DFT results

- gas-phase ion-pair formation e⁻ + Y(iPr-fmd) → Y⁺ + iPr-fmd⁻ + e⁻, iPr-fmd: N,N'-diisopropylformamidinato: PBE0-D3(BJ)//ωB97X-D3(BJ) (remark: not checked against measurements; a ground state's spin is unsure) thermodynamic threshold (T = 0 K) 8.88 eV
- AlMe3 adsorbed on amorphous Si3N4 with 4.3 F and 4.3 NH per nm², adsorbed without dissociation, 0.86/nm²: RPBE-D3//r2SCAN+rVV10 (remark: not checked against measurements; one small patch, and a learned potential made the glass; the surface is metastable, as it has a lower form) Ead with ½ E(Al2Me6) as the gas-phase reference -0.52 eV
- InGaZnO4 quenched into the amorphous state at 270 K ps⁻¹, Ga atom (bonded to 5 O at 1.87 to 2.01 Å), quenched structure 8, no defects: LAK on r2SCAN geometries (remark: such values missed their lab check; a learned potential made the glass) ⁷¹Ga NMR quadrupolar coupling parameter C_Q 13.6 MHz
- diamond-cubic Ge (Fd-3m), substitutional O impurity (OGe): DFT-HSE06 nearest-neighbour O–Ge distance, charge state 0 1.88 Å, O displacement from the ideal lattice site, charge state 0 0.67 Å, nearest-neighbour O–Ge distance, charge state -1 1.84 Å, O displacement from the ideal lattice site, charge state -1 1.02 Å, nearest-neighbour O–Ge distance, charge state -2 1.82 Å, O displacement from the ideal lattice site, charge state -2 1.36 Å
- 4H-SiC (P63mc), F–vacancy defect pair (FC–VSi), most stable geometry for each charge state: DFT-r2SCAN (remark: not checked against measurements) minimum eigenvalue of the elastic dipole tensor P(q = -1), electron chemical potential at the VBM (positive for a defect that expands the host) 3.8 eV, intermediate principal double-force moment of the defect (elastic dipole, positive = expansive), charge -1, Fermi level at the top of the valence band 4.1 eV, most positive principal value of the elastic dipole tensor for charge state -1, Fermi level pinned at the VBM (positive for an expansive defect) 10.4 eV
- gas-phase dissociative ionization e⁻ + AsHMe → AsMe⁺ + H + 2 e⁻: CCSD(T)//ωB97X-D3(BJ) (remark: not checked against measurements) thermodynamic threshold (T = 0 K) 11.48 eV
- tetragonal MgF2, As at an interstitial site (As(i)): DFT-HSE06 (remark: a lower state may be missing; the host's gap may be too narrow; this method missed its lab check) triple donor level (3+/2+) above Ev 3.45 eV, triple donor level (3+/2+) below Ec 6.02 eV, double donor level (2+/+) above Ev 4.57 eV, double donor level (2+/+) below Ec 4.89 eV, donor level (+/0) above Ev 6.38 eV, donor level (+/0) below Ec 3.09 eV
- In-Ga-Zn oxide (amorphous, 2:1:1 metal atomic ratio), Ga atom (bonded to 4 O; 3.48 Å from the defect) (the higher in shift of 2 such) at interstitial H (charge +1; as a hydroxyl; nearest metals Zn at 2.3 Å, Zn at 2.3 Å, In at 2.6 Å, Ga at 2.8 Å and In at 3.0 Å): DFT-r2SCAN (remark: not checked against measurements; a learned potential made the glass; without the cell's charged background, about 0.2 eV higher per unit of positive charge; with the core hole its sign may differ) ΔEB(Ga 1s, initial state) with respect to the pristine-film Ga average 0.30 eV, ΔEB(Ga 1s, initial state) with respect to the same site in the defect-free cell 0.07 eV
- protolytic equilibrium [WO2F(OH)(H2O)2] ⇌ [WO2F(OH)2(H2O)]⁻ + H⁺ in aqueous medium: ωB97M-V/SMD//B3LYP-D4 with 12 explicit outer waters plus a DLPNO-CCSD(T) correction found without them (remark: the same calculation in ωB97M-V/SMD missed its lab check; the method's mean absolute error on like measurements is 1.9 log units) ionisation constant pKa at 25 °C 2.9
- neutral Sc atom interacting with a neutral Co atom in vacuum, zero of energy at infinitely separated atoms, lowest electronic state obtained: scalar-relativistic LDA (remark: not checked against measurements) interaction energy ΔE_int at 0.5 Å 1038.5 eV, interaction energy ΔE_int at 0.6 Å 529.1 eV, interaction energy ΔE_int at 0.7 Å 278.9 eV, interaction energy ΔE_int at 0.8 Å 153.9 eV, interaction energy ΔE_int at 0.9 Å 87.42 eV, interaction energy ΔE_int at 1 Å 49.03 eV
- reaction 4/3 RhAl(s) + Rh(CH2CHCH2)(CO)2(g) → 2/3 Al2O3(s) + 7/3 Rh(s) + 15/4 C(s) + 5/4 CH4(g): rev-vdW-DF2 (remark: this method missed its lab check, putting depositions too far uphill) reaction energy from total electronic energies -6.98 eV, reaction free energy at 200 °C with each gas at 1 bar -6.38 eV, reaction free energy at 300 °C with each gas at 1 bar -6.26 eV, reaction free energy at 400 °C with each gas at 1 bar -6.13 eV
- hydrogenated amorphous silicon nitride (a-SiN:H, 20 at.% H, Si44N62H26 supercell), reaction Si-H + HBr → Si-Br + H2 of one molecule with one Si-H bond, average of 3 typical bonds: r2SCAN on r2SCAN+rVV10 geometries (remark: the same calculation in r2SCAN+rVV10 missed its lab check on reaction energies; the glass is a bond-switching model; many such bonds gave no path) reaction energy (relative to the gas-phase molecule and pristine glass, by-product in the gas phase, negative if exothermic) 0.31 eV